Simulation summary

We ran DFT-r2SCAN on SnSi4Ge5 (I-4) (+0.8% uniaxial strain along [001]) and found that its me* is 0.26 m_0.